{"formula": "HfZr5N5", "sg": "C2/m", "case": "interstitial Cl", "xc": "DFT (r2SCAN)", "net spin moment change of the simulation cell after inserting one chlorine atom [μB]": 0.00}
{"formula": "ZnS", "sg": "P63mc", "case": "(11-20) surface", "xc": "r2SCAN+rVV10", "valence band maximum below the vacuum level [eV]": 6.34, "experiment": "ZnS (phase not stated): ionisation energy 7.5 eV"}
{"formula": "Ni1 Sb2 Sm1", "sg": "P4/nmm", "xc": "r2SCAN+rVV10", "remark": "4f moments left out", "total magnetic moment per atom [μB per atom]": 0.00}
{"formula": "Ag1 Cu1 In2 S4", "sg": "I-4", "xc": "r2SCAN+rVV10", "density [g cm⁻³]": 4.88, "energy relative to competing phases [meV atom⁻¹]": 5, "cohesive energy [eV/atom]": 3.70}
{"formula": "TaIrTe4", "sg": "Pmn21", "xc": "r2SCAN+D4", "enthalpy of formation [eV/atom]": -0.43}
{"formula": "Pt10 Zr7", "sg": "Cmce", "case": "(201) slab", "xc": "DFT (r2SCAN)", "surface energy γ [J m⁻²]": 1.99}
{"formula": "Mn5Fe2", "sg": "C2/m", "xc": "DFT (r2SCAN)", "density [g cm⁻³]": 6.87, "energy relative to competing phases [meV atom⁻¹]": 68, "cohesive energy [eV/atom]": 3.57, "N(EF) [per eV per atom]": 0.82}
{"formula": "Lu1 Ni1 P1", "sg": "P6_3/mmc", "xc": "DFT (r2SCAN)", "enthalpy of formation [eV/atom]": -1.28}